Task: estimate the HSE06 on r2SCAN geometries result for a Ga atom (bonded to 4 O; 3.55 Å from the defect) at an O vacancy holding one H (charge +1; as H on metal; the missing O was bonded to 2 In and 2 Zn; nearest metals In at 2.0 Å, Zn at 2.2 Å, Zn at 2.2 Å, In at 2.6 Å and Zn at 3.2 Å) in InGaZnO4 (amorphous) (remark: such values missed their lab check; a learned potential made the glass).
Answer: C_Q(⁷¹Ga) 8.4 MHz